First-principles data

Ge1 K2 Mg3 P4 (C222) by PBEsol (remark: doubtful) => static dielectric constant 15.1
Cd1 Ge1 Na2 S4 (I-42m) by PBEsol => static dielectric constant 14.3
Ag3 Al2 Ga1 O6 (C2/m) by r2SCAN => static dielectric constant 10.2
Ca1 F6 K2 Mg1 (Fm-3m), in the Rb2CaMgF6 lattice by r2SCAN (remark: doubtful: two programs disagree under PBEsol) => static dielectric constant 12.4